crystal; space group; case; functional; remark; result
hexagonal molybdenum ditelluride; -; point defect Zn_i; r²SCAN+rVV10; "the spin is unsure; a lower state may be missing"; "unpaired electrons (charge +2) 0.0; unpaired electrons (charge +1) 1; unpaired electrons (charge 0) 0.0; local moment on the Zn atom (charge +1, in its PAW sphere) 0.11 μB"
thermal ALD of CoSi2 on Si-terminated CoSi2(111) using Co2(CO)8 and then SiH3Cl; -; doses: 10 Pa for 2 s then 100 Pa for 10 s, with 5 s purges; a mean-field microkinetic model on RPBE//rev-vdW-DF2 (worse than guessing on published processes); "this model missed its lab check; growth from the precursor alone may be false; the model has no sink for the precursor's carbon, so any that stays limits growth; some by-products' volatility is assumed; no growth of CoSi2; that may be false, as this functional puts deposition too far uphill"; "net Co growth per cycle (200 °C) 0.00 atoms/nm²; net Si growth per cycle (200 °C) 0.00 atoms/nm²"
a-HfO2 with a surface OH coverage of 6.7 per nm²; -; "bis(ethylcyclopentadienyl)ruthenium adsorbed on a full inhibitor layer of (dimethylamino)trimethylsilane (bound by SiMe3(NMe2) + H* → SiC3H9* + C2H7N; 2.5 per nm²), 1.19 nm² cell"; r²SCAN+rVV10; one patch of a glass that a learned potential made; "shortest distance from the molecule's H to an inhibitor's H 2.21 Å; height of the precursor's Ru above the undisturbed layer's top heavy atom 0.2 Å; net Bader charge of the adsorbed molecule 0.01 e"
gaseous MnI(CO)3; -; name: tricarbonyliodomanganese; ωB97M-V//ωB97X-D3(BJ); a ground state's spin is unsure; ground-state spin multiplicity 1
the bcc W(110) / about 10 Å of melt-quenched W2C / bcc W(110) junction; -; the lowest in energy of 3 small samples, listed from the bottom up, close-packed rows parallel; r²SCAN + Landauer transport; "this method missed its lab check on sharp joins of pure metals; a learned potential made the glass; the film has reacted with the leads"; "specific resistance 3.07 fΩ m²; mean electron reflection probability 71.1 %; Landauer conductance per area 0.2315 ×10¹⁵ S/m²"
a-SiO2 in the dried state (surface concentration of free OH: 1.4/nm²) with Si sites that are strained and exposed; -; reaction Ge2H6 → GeH3* + GeH3* (opening one of the surface's Si-O bonds), 1.45 nm² cell, gas at 10 Pa; transition-state theory on optB88-vdW//r²SCAN+rVV10; "r2SCAN+rVV10 missed its lab check on sticking probabilities; one patch of a glass that a learned potential made; the slab has a lower form; with estimated vibrations"; log10 of the rate constant of the reaction from the adsorbed state in s⁻¹ (250 °C) -0.9
O-covered Ir(111) (0.25 ML, fcc sites, 2×2); -; "C atom (in C2H5; bonded to 2 H and C, and to Ir of the surface) of reacted ZnEt2 (split into C2H5Zn (on Ir) and C2H5 (on Ir)), coverage 0.98 per nm²"; RPBE ΔSCF on r²SCAN+rVV10 geometries; "its lab check passed, but had no case like this; other products may be lower"; core-level C 1s binding energy (from the Fermi level, calibrated to one measured line) 282.82 eV
fluorine-doped silicate glass (SiOF) with 7 at% F (Si36F8O68 supercell); -; reaction Si-O + HCl → Si-Cl + H-O of one molecule with one Si-O bond, at one 1.63 Å bond picked for a low transition state, with the attacked Si bonded to 4 O, and the leaving O to 2 Si at an angle of 132° to the bond; r²SCAN+rVV10; the glass is a bond-switching model; "zero-point correction to the energy of the molecule beside the bond before it reacts (relative to the free gas and the empty glass) 0.03 eV; zero-point correction to the reaction energy (from the free gas and the empty glass) 0.14 eV"
heavily In-doped Si3Ge (P-4m2) with 0.694% substitution on the Si sublattice (2.5×10²⁰ cm⁻³); -; ordered alloy, periodic array of neutral dopants, site beside 2 Si and 2 Ge, at the undoped r2SCAN lattice, site symmetry mm2, no spin-orbit coupling; LAK on r²SCAN geometries; "the same calculation in HSE06 missed its lab check; another form is close in energy, and other methods may prefer it"; "optical effective mass of the holes 0.359 m_e; unscreened plasma energy 0.982 eV"
SiC; F-43m; in tension along [110], other stresses relaxed; r2SCAN; -; lowest phonon frequency (over a small supercell's wavevectors without the translations, negative if imaginary, at 22.5% tensile strain) 7.01 THz
surface-bound SiIOCH3 on silicon-terminated NbSi2(10-12); -; -; rev-vdW-DF2; "the surface itself rearranges; some starts fell apart, so it may be short-lived"; "net Bader charge on the adsorbate -0.40 e; work function change on adsorption (one adsorbate per 1.53 nm²) -0.26 eV; highest harmonic wavenumber of the adsorbate 3021 cm-1"
polar orthorhombic Hf0.5Zr0.5O2 (space group Pca2₁); -; (001) film at +2% biaxial strain, one quasi-random Hf16Zr16O64 cell; r²SCAN+rVV10; not checked against measurements; "mean static permittivity (at fixed strain) 25.3; static permittivity normal to the film (at fixed strain) 25.7; mean optical permittivity 4.89; static permittivity along the long axis a (at fixed strain) 21.3; static permittivity along b (at fixed strain) 28.8; static permittivity along the polar axis c (at fixed strain) 25.7"
clean monoclinic ZrO2(-111) surface; -; "surface Zr atom (bonded to 6 O, and to N of the adsorbate; 1.3 Å below the adsorbate-free surface's top heavy atom; one of 2 alike) beside reacted SiMe3(NHSiMe3) (split into C3H9Si (on O) and C3H10NSi (on Zr)), coverage 0.75 per nm²"; r²SCAN+rVV10; other products may be lower; "shortest bond length Zr-O 2.07 Å; longest bond length Zr-O 2.26 Å; bond length Zr-N (to the adsorbate) 2.33 Å"
the gas-phase dissociative ionization e⁻ + Ni(CO)(N2) → Ni(N2)⁺ + CO + 2 e⁻; -; -; CCSD(T)//ωB97X-D3(BJ); "not checked against measurements; a large triples correction"; thermochemical threshold energy at 0 K 9.55 eV
polar Pca2₁ phase of ZrO2 with 3.12 cat.% Ca and compensating vacancies on 1.56% of O sites; -; stress-free, one quasi-random Zr31CaO63 cell; HSE06; not checked against measurements; "Hill bulk modulus 204 GPa; Hill shear modulus 101 GPa"
decomposition of surface-bound SiIN(CH3)2 to surface-bound N(CH3)2 and SiI on silicon-terminated Mo3Si(110); -; -; rev-vdW-DF2; this method missed its lab check; activation barrier from the adsorbed reactant 0.65 eV
rhodium (Rh); Fm-3m, cubic; nearest-neighbor Ge_Rh–Va_Rh pair, in the lowest form on its migration path; r2SCAN; the same calculation in PBEsol missed its lab check; "lowest principal value of the elastic dipole (positive if it expands the crystal) -8.4 eV; middle principal value of the elastic dipole (positive if it expands the crystal) -8.0 eV; highest principal value of the elastic dipole (positive if it expands the crystal) -7.6 eV"
gas-phase reaction CH3C(O)NCH2 → CH2NCO + CH3; -; -; ωB97M-V//PBE0-D3(BJ); -; reaction enthalpy at 298 K 294.2 kJ/mol
bare Ti(0001) surface; -; -; PBEsol on r²SCAN+rVV10 geometries; -; work function 4.49 eV
dissociative electron capture by gaseous AlH2Br to give AlHBr + H⁻; -; -; B2GP-PLYP-D3(BJ)//ωB97X-D3(BJ); not checked against measurements; thermochemical threshold energy at 0 K 2.93 eV
the gas-phase dissociative electron attachment e⁻ + GaMe2(CF3) → GaMe2 + CF3⁻; -; -; r²SCAN-D4//ωB97X-D3(BJ); not checked against measurements; thermochemical threshold energy at 0 K 1.55 eV
cubic yttrium oxide; Ia-3, cubic; point defect O_i, charge +1, spin 1/2, about C1 symmetry, nucleus: O with 1 O at 1.32 Å and 3 Y at 2.31 to 2.60 Å, 1.32 Å from the atom with the most spin; PBEsol on HSE06 geometries; the sign means little, as η is near 1; quadrupole coupling eQVzz/h of ¹⁷O -14.4 MHz
gas-phase dissociative electron attachment e⁻ + SiH3(SiMe3) → SiH2(SiMe3) + H⁻; -; -; PBE0-D3(BJ)//ωB97X-D3(BJ); not checked against measurements; thermochemical threshold energy at 0 K 2.98 eV
cubic rocksalt (B1) Ga0.75Sc0.25N with 12.5% boron substitution on the cation sublattice; -; stress-free, one quasi-random Ga30Sc12B6N48 cell; r²SCAN+rVV10; -; "effective coordination number of N 4.1; mean bond length of N 1.924 Å"
MgO; Fm-3m; interstitial C, in the growth that favours it most, with chemical potentials relative to the elements of 0 eV for C; r²SCAN with HSE06 band edges; "a lower state may be missing; an unsure finite-size correction; not checked against measurements"; formation energy with Fermi level at valence band top (charge +4) -1.59 eV
germanium (Ge); Fd-3m, cubic; Al substituting for Ge at an intrinsic stacking fault (ISF) on (111), charge 0, with its carrier, as in a heavily doped crystal, relative to its site in the bulk; HSE06 on r²SCAN geometries (VASP); "not checked against measurements; the cell has little or no gap"; "site energy (0.4 Å from the fault's middle, in hexagonal stacking) -0.058 eV; site energy (2.9 Å from the fault's middle, in hexagonal stacking) -0.048 eV"
gaseous CH2=CMeCOOMe; -; name: methyl methacrylate; B2GP-PLYP-D3(BJ)//ωB97X-D3(BJ); -; "vertical ionization energy 9.98 eV; adiabatic ionization energy 9.43 eV"
interstitial H near the Al2O3/GaN(0001) interface; -; 5.1 Å into the GaN from interface 2, the N face, (000-1), of GaN against Al2O3, bonded to 1 N at charge +1, bonded to 3 Ga at charge -1; HSE06; "one site in one model; a metastable level; this method missed its lab check"; "vertical level above valence band of GaN (charge 0 to -1) 3.05 eV; relaxation energy after the vertical transition (charge 0 to -1) 1.11 eV; vertical level above valence band of GaN (charge -1 to 0) 1.05 eV; relaxation energy after the vertical transition (charge -1 to 0) 0.90 eV; mass-weighted displacement ΔQ between the charge states (0/-1) 2.2 amu^½ Å"
rutile TiO2 with 1 Mg for Ti and 1 O vacancy in 8 formula units; -; lowest arrangement found, (110) film clamped to the lattice of IrO2, space group Cm; r²SCAN+rVV10; "not checked against measurements; for one orientation of the dopants"; "effective coordination number of Ti 5.1; largest displacement of Ti from its ideal site 0.41 Å; largest displacement of O from its ideal site 0.22 Å"
(3-dimethylaminopropyl)dimethylindium adsorbed on hydroxylated wurtzite ZnO(10-10), with 3.0 terminal OH, 3.0 bridging OH and 3.0 H2O per nm²; -; coverage 0.75 per nm², intact; r²SCAN+rVV10; -; "shortest bond from adsorbate In to surface O 2.55 Å; largest change in In-N bond length on adsorption 0.103 Å; largest change in In-C bond length on adsorption 0.027 Å"
Si-terminated C49-TiSi2(021) slab (cell edges a < c < b) with adsorbed SiHI3; -; -; rev-vdW-DF2; this method missed its lab check; "adsorption energy (negative if bound) -0.66 eV; formation energy (against HI(g), SiH4(g) and H2(g)) -2.67 eV"
decomposition of surface-bound Ta(CH3)3 to surface-bound Ta(CH3)2 and CH3 on aluminum-terminated Al3Ta(110); -; -; RPBE//rev-vdW-DF2; the saddle has no imaginary mode on a rigid slab; activation barrier from the adsorbed reactant 0.50 eV